Calculated properties

[r²SCAN] KSrBi2O6 (space group I-42m): ΔEf = -1.64 eV/atom
[HSE] RbSbO₃ (space group Pm-3m): ΔEf = -1.38 eV/atom
[r2SCAN+rVV10] Hf₅AlPb₂ (space group I4/mcm): ΔEf = -0.28 eV/atom
[r2SCAN+rVV10] TlYSe₂ (space group R-3m): ΔEf = -1.61 eV/atom
[r²SCAN] SrPd₂Al₃ (space group P6/mmm): ΔEf = -0.71 eV/atom
[r2SCAN+rVV10] Ruddlesden-Popper Ba2SnO4 (space group I4/mmm): ΔEf = -2.70 eV/atom
[r2SCAN+rVV10] Sr2Pd2GeP (space group P-6m2): ΔEf = -0.92 eV/atom
[r2SCAN+rVV10] Ba₃Sn₄F₂ (space group I4/mmm): ΔEf = -1.65 eV/atom